Calculated properties

At the HISS level, near-interfacial V_O in an amorphous Hf0.5Zr0.5O2/SiO2 bilayer, both layers amorphous (0.3 Å into the amorphous Hf0.5Zr0.5O2 from interface 1, at a site bonded to 1 Si + 1 Zr) (remark: one site in one model; shallow levels aren't counted; a lower structure may be missing) shows an equilibrium charge state for EF = E_VBM of a-Hf0.5Zr0.5O2 of 2 e and a charge state of lowest formation energy at the conduction band minimum of amorphous Hf0.5Zr0.5O2 of 0.00 e.